Computed values

Crystal & Space group & Theory & zz component of the Mg electric-field-gradient tensor in its principal axis system [×10²¹ V/m²] & Asymmetry parameter of the electric field gradient at Mg & Mg quadrupolar coupling constant C$_Q$ (absolute value) [MHz] & Highest nuclear quadrupole resonance frequency of magnesium [MHz] \\
\hline
MgAl$_2$(PO$_4$)$_3$ & No. 9 & r2SCAN & 1.46 & 0.74 & 7.01 & 1.93 \\